With r2SCAN+D3(BJ)-ATM+SOC, we obtain for a Sn-for-Ti substitution in Ti2ZrN (space group No. 65) (substituted fraction x = 1/18) (remark: doubtful: it includes the strain energy of another functional's geometry) an energy of substitution of 2.0 eV.
Calculations on Se substituting for B in CuBS2 (space group I-42d) (1 in 10) with r2SCAN+D3(BJ) yield an energy of substitution of 4.0 eV.
With DFT (PBEsol), we obtain for Cu substituting for Cd in Pb2CdSnSe4 (space group P2/m) (1 in 4) (remark: doubtful) an energy of substitution of 1.1 eV.
With TM, we obtain for a P-for-Se substitution (site 1 of 4) in 4H-NbSe2 (substituted fraction x = 1/24) (remark: doubtful: it includes the strain energy of another functional's geometry) an energy of substitution of 1.5 eV.
With DFT (PBEsol), we obtain for a Mo-for-W substitution in Mn4WNb (space group No. 216) (substituted fraction x = 1/4) an energy of substitution of 0.1 eV.
With r2SCAN meta-GGA, we obtain for Lu substituting for Nb in C15 NbCo2 (space group Fd-3m) (1 in 8) (remark: doubtful: the cells may be in different spin or electronic states, so their differences needn't come from the stated change) an energy of substitution of -2.2 eV.
With DFT-LDA, we obtain for a Pb-for-Sn substitution in Sn2Zn3CuPt (space group No. 194) (substituted fraction x = 1/12) (remark: doubtful: it includes the strain energy of another functional's geometry) an energy of substitution of 0.8 eV.
Calculations on a Cu-for-Pd substitution in Al3Pd2Ba (space group No. 191) (substituted fraction x = 1/12) with r2SCAN+rVV10 yield an energy of substitution of 1.1 eV.